Simulation summary

With DFT (r2SCAN), we obtain for WC (P6̄m2, no. 187) (WC-type structure, in compression along [2-1-10], other stresses relaxed) a true compressive stress at 0.8% compression of 5.31 GPa, a true compressive stress at 2% compression of 13.9 GPa, a true compressive stress at 4% compression of 30.1 GPa, a true compressive stress at 6% compression of 48.5 GPa, a true compressive stress at 8% compression of 69.9 GPa and a true compressive stress at 10% compression of 94.5 GPa.
With r²SCAN ΔSCF on r²SCAN+rVV10 geometries, we obtain for an N atom (in C2H7NOSb; bonded to 2 C and Sb; accepting an H bond from O) of the adsorbed product of the step O-Sb(NMe2)2* + H2O → O-Sb(NMe2)(OH)* + HNMe2 (earlier: Sb(NMe2)3 binds at O-H and loses NMe2 as HNMe2) on α-cristobalite SiO2(101) with 4.9 single silanols per nm² (coverage 0.61 per nm²) (remark: not checked against measurements; the product may have lower forms) an initial-state part of the N 1s shift (relative to N bonded to 2 C and Sb in gaseous Sb(NMe2)3) of 1.69 eV.